{"compound": "siloxane-bridged α-quartz SiO2(0001), bare", "system": "C atom (in C3H9Si; bonded to 3 H and Si; one of 3 alike) of the adsorbed product of the step SiMe3(NMe2) → SiMe3* + NMe2*, coverage 0.70 per nm²", "method": "PBEsol ΔSCF on r²SCAN+rVV10 geometries", "remark": "not checked against measurements; the product may have lower forms", "ΔEB(C 1s) relative to C bound to one Si and 3 H in gaseous (CH3)3SiN(CH3)2 [eV]": -0.16}